First-principles data

1. Cs4MnCl6 in P4/mnc: r²SCAN+U+rVV10 volume per atom 35 A^3/atom
2. TlAcS2 in P4/mmm: HSE06 with spin-orbit coupling calculated electronic band gap 0.5 eV
3. Zr8CoPd6Au2Pb8 in P-42m: PBEsol formation energy from the elements -0.4 eV per atom
4. CoGaGeO5 in P-1: r²SCAN+U magnetic moment 0.0 μB/atom
5. Mn2MoO4 in Fd-3m: r²SCAN+U calculated density 5.27 g/cm^3, energy relative to competing phases 126 meV atom⁻¹
6. thortveitite-type In2Si2O7: r²SCAN shear modulus 69 GPa, E-modulus 182 GPa
7. V2SiO6 in P21/c: r²SCAN+U calculated direct gap Eg^dir 1.23 eV
8. Be(NO3)2 in I-42d: r²SCAN+rVV10 K0 11 GPa